compound	space group	system	theory	remark	²⁵Mg isotropic hyperfine coupling constant [MHz]	²⁵Mg axial hyperfine parameter b (A∥ = a + 2b) [MHz]
MgO	-	O-site C, charge -1, spin 1/2, about D3d symmetry, nucleus: Mg with 5 O at 2.10 to 2.17 Å and 1 C at 2.11 Å, 2.11 Å from the atom with the most spin, mean of 6 alike	DD-PBE0 on HSE06 geometries	the isotropic part lacks core polarization	-7.90	-1.36
low quartz (SiO₂)	-	Si-site Mg paired with a F interstitial defect, charge -2, spin 1/2, about C1 symmetry, nucleus: Mg with 4 O at 1.89 to 2.19 Å and 1 F at 2.09 Å, part of the defect, 2.19 Å from the atom with the most spin	DFT-HSE06	the isotropic part lacks core polarization	1.28	-0.52
monoclinic ZrO2	P21/c	Mg on Zr's site, charge -1, spin 1/2, about C1 symmetry, nucleus: Mg with 6 O at 2.02 to 2.23 Å, part of the defect, 2.18 Å from the atom with the most spin	DD-PBE0 on HSE06 geometries	this charge is never the stable one; the isotropic part lacks core polarization	1.97	-0.25
monoclinic HfO2	P21/c	Mg on Hf's site next to a vacancy of O, charge -1, spin 1/2, on the O site with 3 Hf at a mean 2.08 Å, about C1 symmetry, nucleus: Mg with 6 O at 2.03 to 2.33 Å, part of the defect, 4.15 Å from the atom with the most spin	r2SCAN on HSE06 geometries	the isotropic part lacks core polarization	-3.22	-0.43
4H-SiC	P6₃mc, No. 186	Si-site Mg paired with a H interstitial defect, 4H polytype, charge 0, spin 1/2, on the quasi-cubic site of Si, about C1 symmetry, nucleus: Mg with 1 H at 1.75 Å and 5 C at 2.00 to 2.60 Å, part of the defect, 2.07 Å from the atom with the most spin	DD-PBE0 on HSE06 geometries	rough, as it's sensitive to the k-mesh; the isotropic part lacks core polarization	6.52	-3.77
β-Si₃N₄	-	Si-site Mg, charge 0, spin 1, about Cs symmetry, nucleus: Mg with 4 N at 1.91 to 2.02 Å, part of the defect, 1.98 Å from the atom with the most spin	DD-PBE0 on HSE06 geometries	the isotropic part lacks core polarization	3.06	-0.10